Task: estimate the r2SCAN result for Co6MoV (P-6m2).
Answer: net spin moment 0.37 μB/atom

Q: What does r2SCAN+U give for AmAl2CeO6 (Imm2) (remark: One compound that might be among its lowest competing phases, Ce5Am11O24 (structure by analogy, space group P1, with 40 atoms in its primitive cell), went uncalculated, so the energy above the hull may be too low)?
A: The energy above the convex hull is 7 meV/atom.

Q: What does r2SCAN give for La3B2N4 (Immm)?
A: The ⟨V_Bader⟩(La) is 19.4 Å^3, the ⟨V_Bader⟩(B) is 5.5 Å^3 and the ⟨V_Bader⟩(N) is 14.8 Å^3.

Q: What does r2SCAN give for Sc4La2Si3O2 (I4/mmm)?
A: The d ln μ/d ln V of the magnetic moment μ is 0.55 and the bulk modulus B is 89.4 GPa.

Q: What does r2SCAN give for BaPbO3 (Imma)?
A: The electron effective mass along a is 0.45 m_e, the electron effective mass along c is 0.50 m_e and the conduction-band effective mass along b is 0.66 m_e.

Task: estimate the r2SCAN result for ZrY2S5 (Pnma).
Answer: hole effective mass along the c axis 0.55 m_e, m_h* along b 0.82 m_e and m_h* along a 0.96 m_e

Q: What does HSE06 give for ReKRbF6 (P-31c)?
A: The calculated lowest direct bandgap is 4.94 eV.

Q: What does r2SCAN give for UReB3 (P63/mmc)?
A: The resistivity–mean free path product along the worst axis is 34.4 ×10⁻¹⁶ Ω m².

Task: estimate the r2SCAN result for Sn3AuPd4La2 (P-4m2).
Answer: N(E_F) with SOC 0.60 per eV per atom

Q: What does HSE06 give for V2Se (P4/nmm)?
A: The calculated bandgap energy is 0.00 eV.

Q: What does r2SCAN+rVV10 give for C5H4ClNO3S (P21/c)?
A: The electron occupation of the 2p subshell per nitrogen atom is 3.5, the band center ε_2p − E_VBM of occupied N states is -6.64 eV, the electron occupation of the 3p subshell per sulfur atom is 1.5, the band center ε_3p − E_VBM of occupied S states is -6.26 eV, the electron occupation of the 3p subshell per chlorine atom is 5.0 and the band center ε_3p − E_VBM of occupied Cl states is -2.85 eV.

Q: What does r2SCAN+rVV10 give for SnNp3Rb3S8 (R-3m)?
A: The splitting between the top valence band and the next same-spin band is 0.00 eV.

Q: What does r2SCAN give for TlNd2 (P63/mmc)?
A: The minimum neodymium–thallium bond distance d_min is 3.21 Å and the Nd–Nd nearest-neighbor distance is 3.47 Å.

Task: estimate the r2SCAN result for AuPd14Te (Amm2).
Answer: formation energy from the elements -0.04 eV/atom

Task: estimate the r2SCAN result for Ca2Pt4InSi3 (P-4m2).
Answer: abs. cross section per particle volume (small sphere in water, 400–700 nm) 27 μm²/μm³ and abs. cross section per particle volume (small sphere in water, 700–1350 nm) 5.6 μm²/μm³

Q: What does r2SCAN+rVV10 give for C3H6ClNO (P21/c)?
A: The m_e* is 2.60 m_e.

Q: What does r2SCAN give for In3PdRu2Sc3 (P-62m)?
A: The D(E_F) is 0.84 per eV per atom.

Task: estimate the r2SCAN result for YNiAl6 (P4/mmm).
Answer: abs. cross section per particle volume (small sphere in water, 400–700 nm) 11 μm²/μm³ and abs. cross section per particle volume (small sphere in water, 700–1350 nm) 4.4 μm²/μm³

Q: What does HSE06 give for Bi2ZnPdO6 (R3)?
A: The calculated bandgap energy is 1.78 eV.

Q: What does r2SCAN give for CoTcTiGe (F-43m)?
A: The formation energy from the elements is -0.45 eV/atom.

Task: estimate the r2SCAN+rVV10 result for CuRuBa2N (P4/mmm).
Answer: mean Bader charge on barium atoms 1.20 e, mean Bader charge on ruthenium atoms -0.22 e, mean Bader charge on copper atoms -0.81 e and mean Bader charge on nitrogen atoms -1.36 e

Q: What does r2SCAN+rVV10 give for Bi2AlSe2BrCl4 (P-1)?
A: The ⟨V_Bader⟩(Bi) is 23.9 Å^3, the ⟨V_Bader⟩(Al) is 4.5 Å^3, the ⟨V_Bader⟩(Se) is 31.7 Å^3, the ⟨V_Bader⟩(Br) is 31.4 Å^3 and the ⟨V_Bader⟩(Cl) is 32.4 Å^3.

Q: What does r2SCAN give for PtRhSc2 (P4/mmm)?
A: The abs. cross section per particle volume (small sphere in water, 400–700 nm) is 27 μm²/μm³ and the abs. cross section per particle volume (small sphere in water, 700–1350 nm) is 5.9 μm²/μm³.

Q: What does r2SCAN give for Yb4OCl6 (P63mc)?
A: The ⟨V_Bader⟩(Yb) is 16.0 Å^3, the ⟨V_Bader⟩(O) is 13.8 Å^3 and the ⟨V_Bader⟩(Cl) is 27.2 Å^3.